Computed values

formula & space group & system & theory & remark & formation enthalpy [eV] \\
\hline
CCrNTi & P$\bar{1}$, no. 2 & V$_\text{Cr}^{0}$ center (next to 4 C and 2 N), 32-atom cell, from the pure elements & r2SCAN-L & doubtful: it includes the strain energy of another functional's geometry & 3.58 \\
Bi$_{2}$Ca$_{3}$Sb & P$\bar{3}$1m, no. 162 & V$_\text{Bi}^{0}$ center, 36-atom cell, from the pure elements & r2SCAN & doubtful & 0.80 \\